α-cristobalite SiO2(101) surface with 4.9 single silanol groups per nm², band of the Hf-O stretch of O bonded to Hf and La (mixed with the Si-O stretch of OH bonded to Hf and Si; one mode per cell) at the reacting site after the step La-O-H* + HfCl4 → La-O-HfCl3* + HCl (earlier: LaCp3 binds at O-H and loses Cp as CpH, then H2O replaces the grafted group's Cp with OH, releasing CpH (twice)), computational cell 1.6 nm² in area by r2SCAN+rVV10 (remark: not checked against measurements; the product may have lower forms) => infrared intensity (per cell, field normal to the surface) 0.4 km/mol